Calculated properties

## Al2Ti intermetallic (Cmmm, #65), a < b setting
PBEsol + Boltzmann transport results
remark: the same calculation in r2SCAN missed its lab check
ρph along the a axis at 373 K: 17.9 micro-ohm cm
ρph along the b axis at 373 K: 25.4 micro-ohm cm
ρc(373 K), phonon-limited: 31.5 micro-ohm cm
average electrical resistivity over crystal directions at 373 K, phonon scattering only: 23.6 micro-ohm cm

## YCo2B2 (I4/mmm)
r2SCAN + Boltzmann transport results
remark: this method missed its lab check
ρph along the a axis at 373 K: 19.7 micro-ohm cm
ρc(373 K), phonon-limited: 12.9 micro-ohm cm
average electrical resistivity over crystal directions at 373 K, phonon scattering only: 16.7 micro-ohm cm

## dihafnium silicide (Hf2Si) (I4/mcm, #140)
r2SCAN with spin–orbit coupling + Boltzmann transport results
remark: the same calculation in r2SCAN missed its lab check
ρph along the a axis at 373 K: 43.7 micro-ohm cm
ρc(373 K), phonon-limited: 18.2 micro-ohm cm
average electrical resistivity over crystal directions at 373 K, phonon scattering only: 29.8 micro-ohm cm

## tantalum molybdenum nitride (TaMoN) (P4/nmm, #129)
PBEsol + Boltzmann transport results
remark: the same calculation in r2SCAN missed its lab check; the phonons aren't converged; the lattice has imaginary phonons at 295 K in one or more functionals
ρph along the a axis at 373 K: 11.0 micro-ohm cm
ρc(373 K), phonon-limited: 63.6 micro-ohm cm
average electrical resistivity over crystal directions at 373 K, phonon scattering only: 15.2 micro-ohm cm

## hexagonal magnesium diboride
PBEsol + Boltzmann transport results
remark: the same calculation in r2SCAN missed its lab check; the phonons aren't converged
ρph along the a axis at 373 K: 9.16 micro-ohm cm
ρc(373 K), phonon-limited: 8.42 micro-ohm cm
average electrical resistivity over crystal directions at 373 K, phonon scattering only: 8.90 micro-ohm cm

## D022 Al3Hf, tetragonal D0_22-ordered, space group I4/mmm (No. 139)
PBEsol + Boltzmann transport results
remark: the same calculation in r2SCAN missed its lab check
ρph along the a axis at 373 K: 12.5 micro-ohm cm
ρc(373 K), phonon-limited: 13.4 micro-ohm cm
average electrical resistivity over crystal directions at 373 K, phonon scattering only: 12.8 micro-ohm cm

## vanadium boride (V2B3) (Cmcm, #63)
RPBE + Boltzmann transport results
remark: the same calculation in r2SCAN missed its lab check
ρph along the a axis at 373 K: 18.9 micro-ohm cm
ρph along the b axis at 373 K: 23.9 micro-ohm cm
ρc(373 K), phonon-limited: 14.9 micro-ohm cm
average electrical resistivity over crystal directions at 373 K, phonon scattering only: 18.5 micro-ohm cm

## SrAg2Ge2 (I4/mmm)
r2SCAN + Boltzmann transport results
remark: this method missed its lab check
ρph along the a axis at 373 K: 20.1 micro-ohm cm
ρc(373 K), phonon-limited: 11.6 micro-ohm cm
average electrical resistivity over crystal directions at 373 K, phonon scattering only: 16.2 micro-ohm cm

## CrB-type calcium monosilicide (Cmcm, #63)
RPBE + Boltzmann transport results
remark: the same calculation in r2SCAN missed its lab check
ρph along the a axis at 373 K: 51.8 micro-ohm cm
ρph along the b axis at 373 K: 83.5 micro-ohm cm
ρc(373 K), phonon-limited: 31.1 micro-ohm cm
average electrical resistivity over crystal directions at 373 K, phonon scattering only: 47.3 micro-ohm cm

## Ta3Be2 (P4/mbm)
r2SCAN with spin–orbit coupling + Boltzmann transport results
remark: the same calculation in r2SCAN missed its lab check; the phonons aren't converged; the mean free path is too short for Boltzmann transport to be reliable
ρph along the a axis at 373 K: 56.1 micro-ohm cm
ρc(373 K), phonon-limited: 29.5 micro-ohm cm
average electrical resistivity over crystal directions at 373 K, phonon scattering only: 43.2 micro-ohm cm

## Ni3Sn intermetallic (Pmmn, #59), a < b setting
r2SCAN with spin–orbit coupling + Boltzmann transport results
remark: the same calculation in r2SCAN missed its lab check
ρph along the a axis at 373 K: 9.25 micro-ohm cm
ρph along the b axis at 373 K: 12.5 micro-ohm cm
ρc(373 K), phonon-limited: 9.96 micro-ohm cm
average electrical resistivity over crystal directions at 373 K, phonon scattering only: 10.4 micro-ohm cm

## D022 niobium trialuminide (I4/mmm, #139), tetragonal D0_22-ordered, space group I4/mmm (No. 139)
PBEsol + Boltzmann transport results
remark: the same calculation in r2SCAN missed its lab check
ρph along the a axis at 373 K: 31.1 micro-ohm cm
ρc(373 K), phonon-limited: 23.5 micro-ohm cm
average electrical resistivity over crystal directions at 373 K, phonon scattering only: 28.1 micro-ohm cm